DFT results

PBEsol predicts that a neutral missing Mo atom in MoPO5 (space group P4/n) (28-atom supercell, referenced to the pure elements) has an E_f of 9.73 eV.
SevenNet-0 (machine-learned potential) gives a neutral P vacancy in In2PSb (space group R3m) (28-atom cell, from the pure elements) an E_f of 1.16 eV.
PBE predicts that a neutral C-on-Ge antisite defect in Si4GeC3 (space group P-43m) (32-atom supercell, referenced to the pure elements) (remark: doubtful: it includes the strain energy of another functional's geometry) has an E_f of -3.48 eV.
MACE-MPA-0 (machine-learned potential) predicts that a neutral S vacancy (site 5 of 5) in Mg2Zn3S5 (space group Cm) (30-atom cell, from the pure elements) has an E_f of 4.01 eV.
r2SCAN+rVV10 gives a neutral missing Ge atom (site 2 of 4) in Sn3SiGe4 (space group P3m1) (32-atom supercell, referenced to the pure elements) (remark: doubtful: it includes the strain energy of another functional's geometry) an E_f of 2.01 eV.
PBEsol gives a neutral missing Sn atom in Na4SnO4 (space group P-1) (36-atom supercell, referenced to the pure elements) an E_f of 10.61 eV.
PET-OMat-S (machine-learned potential) gives a neutral missing Ta atom (14-fold site) in Zr2Ta3 (space group R-3m) (in the zirconium-rich limit, using a cell of 35 atoms) an E_f of 1.67 eV.
PBE predicts that a neutral Sb-on-Bi antisite defect in Rb2Mg2SbBi (space group P4mm) (24-atom supercell, referenced to the pure elements) has an E_f of -0.31 eV.